DFT results

We ran RPBE + transition-state theory with r2SCAN vibrations on NbAl3 in I4/mmm (D0_22 structure, 0.2 at.% excess Al) (remark: the same calculation in r2SCAN missed its lab check on diffusion in compounds; leaves out a mechanism that could be faster; a lower path may exist) and found that its Arrhenius activation energy at 300 °C of the net-transport (not tracer) diffusivity of Al (in the basal plane) is 3.19 eV, its log10 of the net-transport (not tracer) diffusivity of Al in cm²/s at 100 °C (in the basal plane) is -43.1, its log10 of the net-transport (not tracer) diffusivity of Al in cm²/s at 300 °C (in the basal plane) is -28.0 and its log10 of the net-transport (not tracer) diffusivity of Al in cm²/s at 400 °C (in the basal plane) is -23.9.
We ran PBEsol + transition-state theory with r2SCAN vibrations on MoAl5 in R-3c (0.2 at% Mo above stoichiometry) (remark: the same calculation in r2SCAN missed its lab check on diffusion in compounds; a lower path may exist) and found that its Arrhenius activation energy at 300 °C of the net-transport (not tracer) diffusivity of Al (along c) is 1.17 eV, its log10 of the net-transport (not tracer) diffusivity of Al in cm²/s at 100 °C (along c) is -18.3, its log10 of the net-transport (not tracer) diffusivity of Al in cm²/s at 300 °C (along c) is -12.8 and its log10 of the net-transport (not tracer) diffusivity of Al in cm²/s at 400 °C (along c) is -11.2.